crystal  system  theory  remark  binding energy E_b of the molybdenum 3d5/2 level with respect to the Fermi energy after calibration to one experimental line [eV]  Mo 3d5/2 binding energy shift relative to the substrate peak [eV]  Mo 3d5/2 BE shift from the substrate line (initial-state part only) [eV]  final-state (screening) contribution to the Mo 3d5/2 binding energy shift from the substrate line [eV]
Mo(110)-(2×1)-O (θ = 1/2, 3-fold hollow sites)  surface Mo atom (bonded to O and 10 Mo, and to S of the adsorbate; 1.1 Å below the adsorbate-free surface's top heavy atom) beside intact adsorbed PhSH, coverage 0.89 × 10¹⁴ cm⁻²  r2SCAN ΔSCF on r2SCAN+rVV10 geometries  its lab check passed, but had no case like this  228.08  0.19  0.34  -0.15